Simulation summary

Within r2SCAN+rVV10, Bi$_{2}$S$_{3}$(100) grown on GaAs(110) is found to have a work of separation of 0.433 J/m², a shortest nearest-neighbour distance across the interface of 2.48 angstrom and an interface dipole Δ of -0.614 eV.

Within r2SCAN, an amorphous Ti$_{0.8}$Ga$_{0.2}$O$_{1.9}$ gate dielectric on 4H-SiC (remark: a learned potential made the glass) is found to have a dielectric film density of 3.48 g/cm^3 and a high-frequency dielectric constant of the insulator of 4.27.

I41/a HfGeO4(112) on P-4m2 InGaSb2(100) [zincblende (110)] was studied in r2SCAN+rVV10, where its work of separation equals 0.927 J/m², its shortest nearest-neighbour distance across the interface equals 1.87 angstrom and its interface dipole Δ equals 1.34 eV.

a Mo$_{x}$W$_{1-x}$Se$_{2}$ (x = 0.5)/ZrNCl heterobilayer was studied in r2SCAN+rVV10 with HSE06 band edges, where its CBO (Mo$_{0.5}$W$_{0.5}$Se$_{2}$ − ZrNCl) equals 0.922 eV.

Within r2SCAN+rVV10, Fm-3m MgSe(100) on F-43m CdS(100) is found to have a work of separation of 0.458 J/m², a shortest nearest-neighbour distance across the interface of 2.60 angstrom and an interface dipole Δ of -0.176 eV.

BaNi2Si2 [Cmcm] was studied in r2SCAN, where its calculated density equals 5.23 g/cm^3, its energy relative to competing phases equals -36 meV per atom, its cohesion energy equals 4.73 eV per atom and its electronic density of states at the Fermi level N(E$_{F}$) equals 0.31 per eV per atom.

Ba$_{3}$TiS$_{5}$(001) grown on RuP$_{2}$(101) was studied in r2SCAN+rVV10 with HSE06 band edges, where its VBO (Ba$_{3}$TiS$_{5}$ − RuP$_{2}$) equals -0.736 eV and its CBO (Ba$_{3}$TiS$_{5}$ − RuP$_{2}$) equals 0.422 eV.

Within r2SCAN+rVV10 with HSE06 band edges, TiN(100) on Zn$_{2}$V$_{2}$O$_{7}$(110), lattice match 2 (remark: this method failed a lab check: a barrier's change between two metals on one substrate) is found to have an n-type SBH of 0.296 eV and a p-type SBH of 3.16 eV.

amorphous Sr0.9Zr0.1O1.1 on 4H-SiC was studied in r2SCAN with hybrid band edges (remark: a learned potential made the glass), where its hole injection barrier equals 1.84 eV.

LaVGe3 [P63/mmc] was studied in r2SCAN, where its atomic volume equals 19.7 Å^3/atom.

Within r2SCAN+rVV10, PbTe(100) grown on Si(111) is found to have a shortest nearest-neighbour distance across the interface of 2.58 angstrom.

tetragonal GeO$_{2}$(100) grown on AgScO$_{2}$(01-12) was studied in r2SCAN+rVV10 with HSE06 band edges, where its VBO (GeO$_{2}$ − AgScO$_{2}$) equals -1.55 eV and its CBO (GeO$_{2}$ − AgScO$_{2}$) equals -1.32 eV.

Pm-3m Ti3AlC(100) on Pnma Ca2Ge(100) was studied in r2SCAN+rVV10 with HSE06 band edges (remark: this method failed a lab check: a barrier's change between two metals on one substrate), where its n-type SBH equals 0.279 eV and its p-type SBH equals 0.416 eV.

Within r2SCAN+rVV10, F-43m CdS(111)B on R-3c Cr2O3(0001), fit 2 is found to have a work of separation of 0.983 J/m², a shortest nearest-neighbour distance across the interface of 2.22 angstrom and an interface dipole Δ of 0.208 eV.

Within r2SCAN+rVV10 with HSE06 band edges, NbIr$_{3}$(110) on SnO$_{2}$(110) (remark: this method failed a lab check: a barrier's change between two metals on one substrate) is found to have an n-type SBH of -0.0411 eV and a p-type SBH of 2.89 eV.

Fm-3m Ag(111) on P4/mmm TiAl(101) was studied in r2SCAN+rVV10, where its work of separation equals 2.83 J/m², its shortest nearest-neighbour distance across the interface equals 2.78 angstrom and its contact potential difference Φ(Ag) − Φ(TiAl) equals 0.208 eV.